Simulation summary

orthorhombic Ge2N2O (No. 36) by HSE06@PBE => theoretical band gap 4.3 eV
germanium monoselenide, two-dimensional structure, +1% equibiaxial in-plane strain by DFT (LDA) => theoretical band gap 0.9 eV